{"compound": "4H-SiC", "system": "C-site P neighboring Si-site Mg, 4H polytype, charge 0, Cs but nearly C3v symmetry, local vibrational mode: the 3rd highest of 4, mostly of atoms other than the defect's Mg, in a phonon gap", "method": "RPBE at r²SCAN's lattice", "remark": "its lab check passed, but had no case like this", "harmonic vibrational wavenumber [cm^-1]": 705}
{"compound": "AlN(10-10), with one OH on each top Al and one H on each top N", "system": "band of the rock of CH3 bonded to Si (mixed with the bend of OH bonded to Al; the higher in wavenumber of 2 such; 4 modes per cell) at the reacting site after the step O-H* + SiMe3(NMe2) → O-SiMe3* + HNMe2, 0.9 nm² cell", "method": "rev-vdW-DF2", "remark": "the product may have lower forms", "harmonic vibrational frequency (intensity-weighted average) [cm^-1]": 842}
{"compound": "amorphous InGaZnO4 with 6.9 OH/nm²", "system": "band of the W-F stretch of F bonded to W (mixed with the bend of OH bonded to Ga and W; the higher in wavenumber of 2 such; one mode per cell) at the reacting site after the step O-H* + WF6 → O-WF5* + HF, lateral cell size 1.2 nm²", "method": "r²SCAN+rVV10", "remark": "such values missed their lab check in r2SCAN+rVV10; one small patch, and a learned potential made the glass; the product may have lower forms", "ω_harm [cm^-1]": 682}
{"compound": "clean Ru(0001) surface", "system": "band of the rock of CH3 bonded to C (the 2nd highest in wavenumber of 5 such; 2 modes per cell) at the reacting site after the step SiH3(NiPr2) → SiH3* + NiPr2*, lateral cell size 1.0 nm²", "method": "r²SCAN+rVV10", "remark": "such values missed their lab check in r2SCAN+rVV10; the product may have lower forms", "harmonic vibrational frequency (intensity-weighted average) [cm^-1]": 1132}
{"compound": "HfO2", "space_group": "Pca2_1", "system": "Hf-site Mg neighboring O-site C, charge +2, at a 3-fold site of O, C1 symmetry, local vibrational mode: the 3rd highest of 3", "method": "PBEsol at r²SCAN's lattice", "remark": "its lab check passed, but had no case like this; may lie within the host's longitudinal optical band", "harmonic vibrational wavenumber [cm^-1]": 780}
{"compound": "GaSb", "system": "interstitial H neighboring a missing Sb atom, charge 0, Cs symmetry, local vibrational mode: the 3rd highest of 3, a bend or wag of H across its bond to Ga", "method": "PBEsol at r²SCAN's lattice", "harmonic mode frequency ω (64-site supercell, Brillouin zone sampled at one point) [cm^-1]": 414}
{"compound": "(101) surface of α-cristobalite SiO2 with 4.9 Q³ silanols/nm²", "system": "band of the O-H stretch of weakly hydrogen-bonded OH bonded to Si (the lower in wavenumber of 2 such; 2 modes per cell) at the reacting site before the step O-H* + Mo(NtBu)2(NMe2)2 → O-Mo(NtBu)2(NMe2)* + HNMe2, lateral cell size 1.6 nm²", "method": "r²SCAN+rVV10", "remark": "such values missed their lab check in r2SCAN+rVV10", "harmonic vibrational frequency (intensity-weighted average) [cm^-1]": 3697, "ω_harm (D in place of H) [cm^-1]": 2693}
{"compound": "bare Rh(111)", "system": "band of the bend of CH bonded to two C and Co (mixed with the C-C stretch of CH bonded to two C and Co; the 4th highest in wavenumber of 6 such; 2 modes per cell) at the reacting site after the step CoCp(CO)2 → Co(C5H5)(CO)* + CO*, 1.0 nm² cell", "method": "rev-vdW-DF2", "remark": "such values missed their lab check in r2SCAN+rVV10; the product may have lower forms", "harmonic vibrational frequency (intensity-weighted average) [cm^-1]": 990}
{"compound": "β-Si3N4(0001) with 6.0 NH2 and 6.0 NH per nm²", "system": "band of the N-H stretch of hydrogen-bonded NH2 bonded to Si (the higher in wavenumber of 2 such; one mode per cell) at the reacting site after the step N-Hf(NH2)(NMe2)2* + NH3 → N-Hf(NH2)2(NMe2)* + HNMe2 (earlier: Hf(NMe2)4 binds at N-H and loses NMe2 as HNMe2, then NH3 replaces the grafted group's NMe2 with NH2, releasing HNMe2), 1.5 nm² cell", "method": "r²SCAN+rVV10", "remark": "such values missed their lab check in r2SCAN+rVV10; the product may have lower forms", "ω_harm [cm^-1]": 3550, "ω_harm (D in place of H) [cm^-1]": 2607}
{"compound": "H/Si(100)-(2×1) at 1 ML coverage (one H on each dimerized Si)", "system": "band of the Hf-N stretch of N bonded to two C and Hf (mixed with the rock of CH3 bonded to C; skeletal bend at N bonded to two C and Hf; one mode per cell) at the reacting site after the step Si-H* + Hf(NEt2)4 → Si-Hf(NEt2)3* + HNEt2, lateral cell size 1.2 nm²", "method": "PBEsol", "remark": "the product may have lower forms", "ω_harm [cm^-1]": 442}
{"compound": "cubic Y2O3", "space_group": "Ia-3", "system": "Ca on Y's site next to Si on Y's site, charge 0, C1 symmetry, local vibrational mode: the 2nd highest of 4, mainly a stretch of O-Si", "method": "RPBE at r²SCAN's lattice", "remark": "its lab check passed, but had no case like this", "harmonic vibrational wavenumber [cm^-1]": 750}
{"compound": "InP", "system": "interstitial H neighboring interstitial H, charge 0, D2d symmetry, local vibrational mode: the highest of 3, mainly a stretch of H-H", "method": "RPBE at r²SCAN's lattice", "harmonic mode frequency ω (64-site supercell, Brillouin zone sampled at one point) [cm^-1]": 4096}
{"compound": "bare Ir(111)", "system": "band of the antisymmetric C-H stretch of CH3 bonded to N (mixed with the C-H stretch of CH3 bonded to N; the 2nd highest in wavenumber of 3 such; 9 modes per cell) at the reacting site after the step Ti(NMe2)4 → Ti(NMe2)3* + NMe2*, 1.0 nm² cell", "method": "rev-vdW-DF2", "remark": "such values missed their lab check in r2SCAN+rVV10; the product may have lower forms", "harmonic vibrational frequency (intensity-weighted average) [cm^-1]": 2932}
{"compound": "clean Mo(110) surface", "system": "band of the antisymmetric Mo-C stretch of CH2 bonded to three Mo (one mode per cell) at the reacting site after the step Me* → CH2* + H* (earlier: Me is adsorbed alone), lateral cell size 1.1 nm²", "method": "PBEsol", "remark": "such values missed their lab check in r2SCAN+rVV10; the product may have lower forms", "ω_harm [cm^-1]": 386}
{"compound": "Ge(100)-p(2×2) (clean, buckled dimers)", "system": "gain peak (mostly the antisymmetric deformation of CH3 bonded to N) in the infrared difference spectrum (after less before, reacting groups only, field normal to the surface, 20 cm-1 line width) of the step Hf(NEtMe)4 → Hf(NEtMe)3* + NEtMe*, lateral cell size 1.3 nm²", "method": "r²SCAN+rVV10", "remark": "the product may have lower forms", "ω_harm [cm^-1]": 1464}
{"compound": "clean W(110) surface", "system": "band of the W-O stretch of O bonded to Mo and three W (mixed with the antisymmetric W-O stretch of O bonded to Mo and three W; antisymmetric Mo-O stretch of O bonded to Mo and three W; the 3rd highest in wavenumber of 3 such; one mode per cell) at the reacting site after the step MoO2Cl* → MoO2* + Cl* (earlier: MoO2Cl2 dissociates at its bond to Cl), lateral cell size 1.1 nm²", "method": "PBEsol", "remark": "such values missed their lab check in r2SCAN+rVV10; other bonds also changed, which the equation doesn't show; the product may have lower forms", "ω_harm [cm^-1]": 318}
{"compound": "diamond (C)", "system": "C self-interstitial neighboring substitutional S, charge +2, C1 symmetry, local vibrational mode: the highest of 3 found about its light atoms, mainly a stretch of C-C", "method": "RPBE at r²SCAN's lattice", "harmonic vibrational wavenumber [cm^-1]": 1824}
{"compound": "GaAs", "system": "Ga-site Sn neighboring As-site N, charge 0, C3v symmetry, local vibrational mode: the highest of 2, 2-fold degenerate", "method": "RPBE at r²SCAN's lattice", "harmonic mode frequency ω (64-site supercell, Brillouin zone sampled at one point) [cm^-1]": 447}
{"compound": "cubic ZnS", "system": "interstitial H, charge +1, C3v symmetry, local vibrational mode: the 3rd highest of 4 found about its light atoms, 2-fold degenerate, in a phonon gap", "method": "r2SCAN", "remark": "its lab check passed, but had no case like this; less sure, as it changed much with one k-point", "harmonic vibrational wavenumber [cm^-1]": 245, "wavenumber ν̃ in the harmonic approximation for ²H on the defect's H site [cm^-1]": 232}
{"compound": "2H-WS2", "space_group": "P63/mmc", "system": "vacancy of W next to interstitial H, 2H polytype, at the measured lattice, charge -2, Cs symmetry, local vibrational mode: the highest of 3, mainly a stretch of S-H", "method": "PBEsol", "harmonic vibrational wavenumber [cm^-1]": 2396}
{"compound": "monoclinic ZrO2", "space_group": "P21/c", "system": "Si on Zr's site, charge -1, C1 symmetry, local vibrational mode: the highest of 2, mainly a stretch of O-Si", "method": "r2SCAN", "remark": "its lab check passed, but had no case like this", "harmonic vibrational wavenumber [cm^-1]": 868, "harmonic frequency with the defect's ²⁸Si replaced by ³⁰Si [cm^-1]": 863, "harmonic vibrational frequency with ¹⁸O substituted for ¹⁶O at an O site 1.66 Å from the defect Si atom [cm^-1]": 835}
{"compound": "theta-Al2O3", "system": "interstitial H neighboring Al-site Ga, charge -1, C1 symmetry, local vibrational mode: the 3rd highest of 3, a bend or wag of H across its bonds to Al and Al", "method": "PBEsol at r²SCAN's lattice", "harmonic vibrational wavenumber [cm^-1]": 1166}
{"compound": "alpha-quartz GeO2", "space_group": "P3121", "system": "P on Ge's site next to a vacancy of Ge, charge -1, C1 symmetry, local vibrational mode: the highest of 6 found about its light atoms, mainly a stretch of O-P", "method": "r2SCAN", "remark": "its lab check passed, but had no case like this; further local modes may be missing", "harmonic vibrational wavenumber [cm^-1]": 1285, "harmonic vibrational frequency with ¹⁸O substituted for ¹⁶O at an O site 1.46 Å from the defect P atom [cm^-1]": 1244}